First-principles data

O vacancy near the interface between monoclinic HfO2(001) and amorphous SiO2, HfO2 on top, in the amorphous SiO2, 2.0 Å away from interface 1; HISS (remark: one site in one model; a metastable level in HSE06; the same calculation in HSE06 missed its lab check); E(+2/+1) − Ev, m-HfO2: 4.94 eV